Simulation summary

* Si DB backed by three Si atoms near the Si(001)/SiO2 interface, interface model 3, 0.8 Å into the Si from interface 2, total charge 0, reaction: Si• + HF → Si-F + H: RPBE + transition-state theory with a kT/h prefactor (remark: one path at one site in one model; the released atom ends up bonded, not free; not checked against measurements) log10(kf/s⁻¹) with zero-point energy correction at 125 °C 3.6, log10(kf/s⁻¹) with zero-point energy correction at 400 °C 7.6